DFT results

Calculations on an iron-on-ruthenium substitution in MgRuAs (No. 129) (1 out of 8) with DFT (PBEsol) yield an energy of substitution of 0.30 eV.

With r2SCAN meta-GGA, we obtain for Co substituting for Si in Hf3Si2 (P4/mbm) (1 in 12) an energy of substitution of 2.11 eV.

With DFT-LDA, we obtain for a palladium-on-platinum substitution in TaMoRu3Pt3 (No. 187) (1 out of 9) (remark: doubtful: it includes the strain energy of another functional's geometry) an energy of substitution of 0.46 eV.

Calculations on a nitrogen-on-oxygen substitution (2-fold site) in MgVO3 (No. 63) (1 out of 24) with HSE06 hybrid DFT yield an energy of substitution of 3.85 eV.

With r2SCAN meta-GGA, we obtain for a cobalt-on-iridium substitution in MnIrPtGa (No. 119) (1 out of 8) an energy of substitution of 0.88 eV.

Calculations on an aluminum-on-gallium substitution in FeCo5Ga2 (No. 139) (1 out of 8) with PET-OMat-S (machine-learned potential) yield an energy of substitution of -0.60 eV.

With SevenNet-0 (machine-learned potential), we obtain for a germanium-on-gold substitution in A15 V3Au (1 out of 8) an energy of substitution of -1.42 eV.

Calculations on an antimony-on-selenium substitution (site 1 of 4) in Zn3In2Se6 (No. 146) (1 out of 18) with WC (remark: doubtful: it includes the strain energy of another functional's geometry) yield an energy of substitution of 2.06 eV.

Calculations on a tungsten-on-titanium substitution in ZrTiSe4 (No. 10) (1 out of 4) with vdW-DF-cx (remark: doubtful: it includes the strain energy of another functional's geometry) yield an energy of substitution of 3.32 eV.

With r2SCAN meta-GGA, we obtain for a cadmium-on-calcium substitution in orthorhombic CaGe2O5 (1 out of 4) an energy of substitution of 4.64 eV.

Calculations on a manganese-on-chromium substitution in cubic Laves phase TaCr2 (1 out of 16) with DFT-LDA (remark: doubtful: it includes the strain energy of another functional's geometry) yield an energy of substitution of -0.16 eV.

With r2SCAN+SOC, we obtain for a selenium-on-sulfur substitution (site 1 of 2) in Sc4SiS3 (No. 139) (1 out of 12) (remark: doubtful: it includes the strain energy of another functional's geometry) an energy of substitution of 0.63 eV.

With r2SCAN meta-GGA, we obtain for V substituting for Cr in CrMn2Ni (P4/mmm) (1 in 8) (remark: doubtful: it includes the strain energy of another functional's geometry) an energy of substitution of -0.89 eV.

Calculations on an antimony-on-sulfur substitution (site 2 of 3) in enargite Cu3AsS4 (1 out of 16) with r2SCAN meta-GGA yield an energy of substitution of 1.76 eV.

With r2SCAN meta-GGA, we obtain for a gallium-on-cadmium substitution in Fr2CdSe2 (No. 72) (1 out of 6) an energy of substitution of 1.12 eV.

With optB86b-vdW, we obtain for Ga substituting for Si in Mg2SiO4 (P-3m1) (1 in 6) (remark: doubtful: it includes the strain energy of another functional's geometry) an energy of substitution of 5.45 eV.

Calculations on a molybdenum-on-osmium substitution in GdOs2Si2 (No. 139) (1 out of 10) with r2SCAN meta-GGA yield an energy of substitution of 1.20 eV.

Calculations on a sulfur-on-phosphorus substitution (9-fold site) in CrNiP (No. 189) (1 out of 9) with DFT (PBEsol) (remark: doubtful) yield an energy of substitution of 0.89 eV.

With DFT (PBEsol), we obtain for a silicon-on-arsenic substitution in ScAsTe (No. 129) (1 out of 8) (remark: doubtful) an energy of substitution of 0.51 eV.

With MS0, we obtain for a niobium-on-titanium substitution in HfTi2B4 (No. 71) (1 out of 10) (remark: doubtful: it includes the strain energy of another functional's geometry) an energy of substitution of 0.06 eV.

Calculations on a sodium-on-zinc substitution in kesterite-type Cu2ZnGeS4 (1 out of 4) with DFT (PBEsol) yield an energy of substitution of 0.41 eV.

Calculations on a tantalum-on-scandium substitution in Mg2ScZn (No. 139) (1 out of 10) with r2SCAN+D3(BJ)-ATM (remark: doubtful) yield an energy of substitution of 1.71 eV.

With PBEsol+D3(BJ), we obtain for a sulfur-on-selenium substitution (6-fold site) in Bi3Se4 (No. 166) (1 out of 16) (remark: doubtful: it includes the strain energy of another functional's geometry) an energy of substitution of -0.21 eV.

With r2SCAN+rVV10, we obtain for an antimony-on-selenium substitution (6-fold site) in CsCuZrSe3 (No. 63) (1 out of 18) (remark: doubtful: it includes the strain energy of another functional's geometry) an energy of substitution of 2.66 eV.